In2SiSTe2 (space group I4mm) by DFT (PBEsol) => cell length a 4.079 Å, lattice parameter c 19.73 Å, density 5.516 g/cm3, mean distance to the closest neighbouring atom 2.677 Å
Li3WO3H3 (space group R3) by vdW-DF => computed Eg 3.50 eV
NiPdSn2S6 (space group Cm) by BEEF-vdW => CBM effective mass 0.50 m0
CdHg3Mg4S2Se6 (space group Cm), +2% uniaxial strain along [010], other dimensions held by hybrid DFT (HSE06) => computed minimum direct band gap 1.129 eV, strain-induced change in total energy 2.439 meV atom⁻¹, uniaxial stress σ (positive in tension) 1.480 GPa
Rh5Sn3 (space group Cmmm) by DFT (LDA) => mean density of states in a window of roughly ±0.2 eV centred on EF 0.562 states/eV per atom
GaAl3SbAs3 (space group P3m1), +2.4% biaxial strain in the (0001) plane, other dimensions held by DFT (PBEsol) => strain-induced change in total energy 13.00 meV atom⁻¹, mean in-plane stress σ∥ (positive = tensile) 3.432 GPa
FrCrSe2 (space group R-3m) by TASK => magnetic moment 0.75 Bohr magnetons per atom
AuPdNiGa (space group Pmmm) by hybrid DFT (HSE06) => computed Eg 0.00 eV
Ru2NiGe2 (space group I4mm) by DFT (PBEsol) (remark: doubtful: the average over energy may be far from the value at the Fermi level itself, and can even change the other way) => mean density of states in a window of roughly ±0.2 eV centred on EF 0.912 states/eV per atom
Sc2AsTe (space group R-3m), +3% uniaxial strain along [11-20] by CHGNet 0.3.0 (machine-learned potential) => strain-induced change in total energy 2.183 meV atom⁻¹, uniaxial stress σ (positive in tension) 0.967 GPa
YNiAl3 (space group Pnma), +0.75% uniaxial strain along [010] by DFT (r2SCAN) => mean density of states in a window of roughly ±0.4 eV centred on EF 0.419 states/eV per atom, strain-induced change in total energy 0.528 meV atom⁻¹, uniaxial stress σ (positive in tension) 1.283 GPa
C4H3IN2 (space group Pnma) by rVV10 => density 2.630 g/cm3, mean distance to the closest neighbouring atom 1.278 Å, cell length a 13.38 Å, cell length b 6.367 Å, lattice parameter c 6.106 Å, average I-site bond length (first coordination sphere) 2.138 Å
NbP2 (space group C2/m), -1% biaxial strain in the (010) plane by hybrid DFT (HSE06) => V/N 15.5 Å3/atom
Y2Sc2InN5 (space group Immm) by DFT (PBEsol) => threshold energy for strong absorption (10 per micrometer) 1.671 eV, reflectance R at λ = 589 nm 35.38 %, refractive index at 589 nm 3.662, k at 589 nm 0.968, refractive index at 193 nm 2.069, k at 193 nm 1.815
TiWCo9Cu (space group R3m) by EAM (force field) => V/N 12.1 Å3/atom
Pd2Cu3In3 (space group P-62m) by MACE-MPA-0 (machine-learned potential) (remark: doubtful: it relaxed to a cell whose proportions differ from the given one's by over 8%) => G_VRH 16.58 GPa, Young's modulus (Voigt–Reuss–Hill average) 46.79 GPa, C11 107.7 GPa, C12 89.02 GPa, C13 80.62 GPa, C33 87.43 GPa
Ge2SiN4 (space group I-42d), +1% uniaxial strain along [001] by hybrid DFT (HSE06) => computed minimum direct band gap 4.442 eV, median optical transition energy E_med 10.72 eV, strain-induced change in total energy 0.708 meV atom⁻¹, uniaxial stress σ (positive in tension) 2.169 GPa
NbZrGe2O8 (space group P-42m) by DFT (PBEsol) => heat of formation -2.28 eV per atom
Cd3SnSe2Te2 (space group P4mm) by DFT (r2SCAN) => mean density of states in a window of roughly ±0.2 eV centred on EF 0.183 states/eV per atom
Hf5Pb (space group Cmmm) by HSEsol => mean density of states in a window of roughly ±0.2 eV centred on EF 0.541 states/eV per atom
Co2Zn2SnGe (space group Amm2) by PBEsol+DMFT => computed Eg 0.00 eV
HfSn2S2Se4 (space group Cm) by PET-OMat-S+D3(BJ) (machine-learned potential) => G_VRH 19.82 GPa, Young's modulus (Voigt–Reuss–Hill average) 50.35 GPa, Poisson's ratio from the Hill-averaged bulk and shear moduli 0.271
Hf3Nb2Pt (space group Cmmm) by SevenNet-l3i5 (machine-learned potential) => G_VRH 14.92 GPa, Young's modulus (Voigt–Reuss–Hill average) 43.29 GPa, Poisson's ratio from the Hill-averaged bulk and shear moduli 0.450, longitudinal wave speed cL in a polycrystal 3.563 km/s, transverse sound velocity vt of the polycrystalline aggregate 1.071 km/s, Debye characteristic temperature from elastic data 135.0 K
Ti2Cl3Br3 (space group Amm2), -1.5% biaxial strain in the (010) plane by HSE06+D3(BJ) => computed Eg 1.38 eV